Calculated properties

Formula, Symmetry, Theory, Result
Ta4AlC3, P63/mmc, r2SCAN meta-GGA, surface energy of the lowest termination of the easiest face 2.17 J/m²; work function of the lowest termination of the easiest face 3.79 eV
La5Sb4S, I4/m, r2SCAN+rVV10, surface energy of the lowest termination of the easiest face 0.67 J/m²; work function of the lowest termination of the easiest face 3.40 eV
intermetallic Ta6Mo5Os, Immm, r2SCAN+rVV10, surface energy of the lowest termination of the easiest face 3.23 J/m²; work function of the lowest termination of the easiest face 4.86 eV
intermetallic Hf3Zr2Ni2, C2/m, r2SCAN meta-GGA, surface energy of the lowest termination of the easiest face 1.87 J/m²
hR24-tungsten triboride, -, r2SCAN meta-GGA, surface energy of the lowest termination of the easiest face 2.89 J/m²; work function of the lowest termination of the easiest face 6.00 eV
Y6C2N, C2/m, r2SCAN meta-GGA, surface energy of the lowest termination of the easiest face 0.87 J/m²; work function of the lowest termination of the easiest face 3.77 eV
Zr4BN2, Cmcm, r2SCAN meta-GGA, surface energy of the lowest termination of the easiest face 2.07 J/m²; work function of the lowest termination of the easiest face 3.52 eV
Y3C5 (yttrium carbide), P4/mmm, r2SCAN meta-GGA, surface energy of the lowest termination of the easiest face 1.32 J/m²